Calculated properties

Calculations on LaAgZnAl2 (I-4m2) with r2SCAN yield an E_f of -0.42 eV per atom. With PET-OMat-S (machine-learned potential), we obtain for tungsten diarsenide (C2/m) (-1.2% isotropic strain within the (010) plane) a ΔE vs. the undeformed cell of 4.256 meV/atom and a direction-averaged in-plane stress σip (positive for tension) of -3.354 GPa.